First-principles data

formula  symmetry  method  atomic volume [A^3/atom]
Pd4Cu5Au2  C2/m  r²SCAN  13.9
FeInCr2O8  C2/m  r2SCAN+U  12.7
AmSe₂Cl₂  C2/m  r2SCAN+rVV10  30.5
Ni₁₂Ca₂Si₇  P6̄  r²SCAN  12.6
CdPdGd₄  F4̄3m  r²SCAN  27.6
AuPd₅Ti₆  Immm  r²SCAN  15.6
BaCs₂P₄O₁₂  I4̄  r²SCAN  18.1
KVO₂(SeO₄)·3H₂O  P2₁  r²SCAN  11.0